Computed values

Formula, Space group, System, Theory, Remark, Result
Ag4AuSnBiSb, "I212121, orthorhombic", -, DFT (r2SCAN), -, average volume per atom 21.2 Å³/atom
calcium zinc germanide (CaZn3Ge2), "C2/m, monoclinic", "(110) slab, 7.8 Å slab", DFT (PBEsol), -, N(E) within ~0.2 eV of EF 0.236 states/eV per atom
AgAlTe2, I-42d, "Re substituting for Ag, 1 in 8", DFT (r2SCAN), -, total magnetic moment per cell 2 μB; largest on-site spin moment 1.222 μB
MgTaPt2, -, "(110) film, about 12 Å thick, with In for the outermost Mg", DFT (r2SCAN), -, WF 4.65 eV
scandium aluminum nitride (Sc5Al3N8), "P-4, tetragonal", "C_{N} center (next to 2 Al and 2 Sc), substituted fraction x = 1/16", DFT (r2SCAN), -, total magnetic moment per cell 1 μB; largest on-site spin moment 0.513 μB
Hf2ZrNbN4, R-3m, "(11-20) surface, 4.7 Å film", hybrid DFT (HSE06), -, computed bandgap energy 0.00 eV
L12 TiPt3, "Pm-3m, cubic", "Zn_{Ti} center, substituted fraction x = 1/8", DFT (r2SCAN), doubtful, substitutional energy 1.11 eV
yttrium silicide (YSi3), "I4/mmm, tetragonal", "Mo_{Y} center (12-fold site), substituted fraction x = 1/8", DFT (r2SCAN), -, N(E) within ~0.4 eV of EF 0.409 states/eV per atom
FeGa intermetallic, "R-3m, rhombohedral", "In_{Ga} center (site 1 of 3), substituted fraction x = 1/13", HISS, -, N(E) within ~0.4 eV of EF 0.185 states/eV per atom; spin polarization P close to the Fermi level -24.58 %; total magnetic moment per cell 31.77 μB; largest on-site spin moment 2.870 μB
Ta3MnRu2 intermetallic, -, "thin (110)-oriented layer, about 9 Å thick, with titanium in place of the outermost manganese", hybrid DFT (HSE06), -, computed bandgap energy 0.00 eV
magnesium mercury zinc telluride (MgHgZn2Te4), "P3m1, trigonal", "neutral Zn_{Hg} center, vs. pure elements, 32 atoms/cell", revTPSS, doubtful: it includes the strain energy of another functional's geometry, E_form -0.61 eV
SnGeSe2, -, "neutral V_{Sn} center (site 2 of 2) in a sheet, vs. pure elements, 32 atoms/cell", DFT (PBEsol), -, E_form 1.60 eV
Sc5Ga3N8, P2/m, "In substituting for Ga (site 2 of 2), 1 in 6", DFT (LDA), doubtful: it includes the strain energy of another functional's geometry, substitutional energy 0.93 eV
La3ZnIn2, P4/mmm, "(101) surface, 10.8 Å film", MS-B86bl, -, N(E) within ~0.2 eV of EF 0.978 states/eV per atom
sodium beryllium phosphide (NaBeP), "P4/nmm, tetragonal", -, N12-SX, -, computed bandgap energy 2.08 eV
La4Zn2In, R-3m, "(10-11) surface, 8.9 Å film", r2SCAN+SOC, -, WF 2.82 eV